## Sn2Al2Ba (P4/nmm), neutral Al-on-Sn antisite (4-fold site), supercell of 30 atoms
r²SCAN results
mean outward shift of the defect site's first shell of neighbours: -0.095 Å
largest shift of a host atom: 0.109 Å

## W3Nb (Fm-3m), neutral vacant Nb site, supercell of 32 atoms
r²SCAN results
mean outward shift of the defect site's first shell of neighbours: -0.052 Å
largest shift of a host atom: 0.052 Å

## IrInO4 (I41md), neutral Ir vacancy, 24-atom cell
r²SCAN results
mean outward shift of the defect site's first shell of neighbours: 0.082 Å
largest shift of a host atom: 0.811 Å

## wurtz-stannite CdLi2GeS4, neutral Li-on-Ge antisite, supercell of 32 atoms
HSE results
mean outward shift of the defect site's first shell of neighbours: -0.251 Å
largest shift of a host atom: 2.124 Å

## CuAg2Mg (I-4m2), neutral vacant Mg site, supercell of 36 atoms
r²SCAN results
mean outward shift of the defect site's first shell of neighbours: -0.044 Å
largest shift of a host atom: 0.090 Å

## Hg7STe6 (I-4m2), neutral Hg-on-Te antisite (site 3 of 3), supercell of 28 atoms
r²SCAN results
mean outward shift of the defect site's first shell of neighbours: 0.027 Å
largest shift of a host atom: 0.064 Å

## Ta7HfC8 (P2/m), neutral vacant Ta site (site 1 of 5), supercell of 32 atoms
r²SCAN results
mean outward shift of the defect site's first shell of neighbours: 0.051 Å
largest shift of a host atom: 0.074 Å

## ordered Hf0.5Ti1.5CN (P4/mmm), neutral vacant N site (next to 2 Hf and 4 Ti), supercell of 32 atoms
r²SCAN results
mean outward shift of the defect site's first shell of neighbours: 0.089 Å
largest shift of a host atom: 0.110 Å

## Ni8CoFe3 (Cmmm), neutral Co-on-Fe antisite (next to 1 Co and 11 Ni), supercell of 24 atoms
r²SCAN results
mean outward shift of the defect site's first shell of neighbours: -0.010 Å
largest shift of a host atom: 0.014 Å

## TiCs2P2 (Ibam), neutral vacant Cs site, supercell of 30 atoms
r²SCAN results
mean outward shift of the defect site's first shell of neighbours: -0.067 Å
largest shift of a host atom: 0.503 Å

## Sc3RuPd2 (P4/mmm), neutral Pd vacancy, 24-atom cell
r²SCAN results
mean outward shift of the defect site's first shell of neighbours: -0.008 Å
largest shift of a host atom: 0.094 Å

## BeO (beryllium oxide) (P6_3/m), neutral vacant Be site, supercell of 36 atoms
r²SCAN results
mean outward shift of the defect site's first shell of neighbours: 0.133 Å
largest shift of a host atom: 0.179 Å